compound  space group  system  measured  theory  remark  result
MgNbPd6  Fm-3m  -  -  r²SCAN, for the best-conducting or the mean polarisation  above a zero of ε1 at 0.57 eV that is too damped to count  first plasmon energy E_p (best-conducting or mean polarisation) 9.72 eV
Pt2Ge3  Pnma  -  -  r²SCAN+rVV10  -  E_f -0.41 eV/atom
ordered SrSe0.5S0.5  R-3m, rhombohedral  -  -  r²SCAN+rVV10  -  E_f -2.43 eV/atom
anatase (TiO2)  -  -  size of the birefringence 0.073 (anatase, at 589 nm), refractive index 2.5 (anatase, visible light, approximate average value)  r²SCANh, of the electrons alone, at long wavelengths  -  birefringence magnitude 0.072; RI 2.356
HgZn3Se4  Pmn21  (230) surface  -  r²SCAN+rVV10  -  γ_surf 0.43 J/m2
BaSn2P2  R-3m, rhombohedral  -  -  r²SCAN, without spin-orbit coupling, averaged at 300 K  -  avg. m_h* 0.33 m₀
Ga27As25N2  P1, triclinic  -  -  r²SCAN  -  mass density 5.37 g cm⁻³; formation energy ΔE_cp relative to the most competing phases 58 meV/atom; cohesive energy E_c 3.34 eV/atom
BaAuSn  Imm2  -  -  r²SCAN  -  E_f -0.81 eV/atom
Ag2BeSiTe4  I-4, tetragonal  temperature: 300  -  GGA-PBEsol  -  PBEsol phonon thermal conductivity in the c direction at 300 K from the Boltzmann transport equation 1.90 W m-1 K-1
Ti2Cr3Si  P63/mmc  -  -  r²SCAN, from the optical spectrum  -  intraband plasma frequency 3.71 eV
Sr2ZnAsN  P21/m, monoclinic  temperature: 300  -  Boltzmann equation in the hybrid HSE06  -  average lattice thermal conductivity at 300 K from the Boltzmann transport equation (HSE06) 3.43 W m-1 K-1; κ_L along the lowest-κ direction at 300 K (HSE06, BTE) 2.33 W m-1 K-1; ratio of maximum to minimum directional lattice thermal conductivity at 300 K from the Boltzmann transport equation with HSE06 2.00; HSE06-BTE average phonon linewidth normalized by frequency at 300 K 1.73 %; κ_C/(κ_P + κ_C) at 300 K (phonon BTE, HSE06) 3.71 %
SrV2O5  Pmmn  temperature: 300  -  Boltzmann equation in the hybrid HSE06  -  HSE06-BTE average phonon linewidth normalized by frequency at 300 K 1.67 %; κ_C/(κ_P + κ_C) at 300 K (phonon BTE, HSE06) 4.18 %
In2TeS4  I4/m, tetragonal  -  -  Boltzmann equation in r²SCAN+rVV10  -  max-to-min anisotropy ratio of the phonon thermal conductivity at 300 K from r²SCAN BTE calculations 1.14; smallest principal value of the lattice thermal conductivity tensor at 300 K from the Boltzmann transport equation with r²SCAN 3.97 W m-1 K-1; average frequency-normalised phonon broadening at 300 K from r2SCAN including dispersion interactions 2.9 %; lattice thermal conductivity (κ_xx + κ_yy + κ_zz)/3 at 300 K (r2SCAN, BTE) 4.16 W m-1 K-1
CaMg2P2  P-3m1, trigonal  -  -  HSE  -  magnetic moment per atom 0.00 Bohr magnetons per atom
Ca2ZnGa7  P-4m2  -  -  r²SCAN  -  magnetic moment per atom 0.00 Bohr magnetons per atom
PtAg7  Fm-3m, cubic  -  -  r²SCAN, with independent particles  -  film extinction coefficient at 365 nm 2.04; n_film(365 nm) 1.32
Sc2GaP  Cmcm, orthorhombic  (010) slab  -  r²SCAN  -  γ_surf 1.00 J/m2
ZnScGaO4  P4122  -  -  r²SCAN  -  volume 11.1 Å3/atom
BeAl2SiN4  I-42m, tetragonal  (102) slab  -  r²SCAN+rVV10  -  ionization potential 5.36 eV
Fe15O16  P1  -  -  HSE06, on the structure from r²SCAN+U  -  ion-clamped dielectric constant 5.61
LiMgAsO4  Pnma  -  -  Boltzmann equation in r²SCAN+U  -  coherence fraction κ_C/κ_L at 300 K (r2SCAN+U, BTE) 16.22 %; ratio of κ_ph along the most conductive direction to that along the least conductive (300 K, Boltzmann equation, r²SCAN+U) 1.62; smallest principal value of the lattice thermal conductivity tensor at 300 K from the Boltzmann transport equation with r²SCAN+U 2.48 W m-1 K-1; mean phonon Γ/ω at 300 K (r2SCAN+U BTE) 5.62 %; isotropically averaged lattice contribution to the thermal conductivity at 300 K (DFT+U, r2SCAN functional) 3.41 W m-1 K-1
Mn3Al2B2  Cmmm  (061) surface  -  r²SCAN  -  γ_surf 1.70 J/m2
LiCaAl3N4  I41/a, tetragonal  temperature: 300, mass of: Ca, mass: 4.0  -  Boltzmann equation in r²SCAN, with Ca's mass set to 4  -  relative coherence contribution to the lattice thermal conductivity at 300 K (BTE, r2SCAN, one element's mass changed) 17.73 %; four-phonon contribution to the total scattering rate of heat-carrying phonons at 300 K with one element's mass modified (BTE, r2SCAN) 14.2 %; κ-weighted median phonon MFP at 300 K with mass substitution on one element (Boltzmann transport, r2SCAN meta-GGA) 64.5 nm; κ_L along a at 300 K (BTE, r2SCAN, one element's mass modified) 7.14 W m-1 K-1; r2SCAN lattice thermal conductivity κ_lat in the b direction at 300 K from the Boltzmann transport equation with one element's mass altered 7.14 W m-1 K-1; c-axis lattice thermal conductivity at 300 K from the Boltzmann transport equation in r2SCAN with the atomic mass of one element altered 9.16 W m-1 K-1
CaCu3Sn4O12  Im-3, cubic  -  -  harmonic phonons (r²SCAN+U, with PBEsol+U's Born charges)  -  minimum Γ-point optical phonon frequency using r2SCAN with a Hubbard U correction (imaginary modes negative) 89 cm^-1; average phonon frequency (r2SCAN+U) 351 cm^-1; vibrational zero-point energy at the r2SCAN+U level 65.3 meV/atom; maximum phonon frequency ω_max calculated with r²SCAN+U 718 cm^-1; single-axis r.m.s. atomic displacement √⟨u²⟩ of Cu at T = 0 K (r2SCAN with Hubbard U) 0.0391 Å; mean force constant of the copper sublattice at the r²SCAN+U level 209 N/m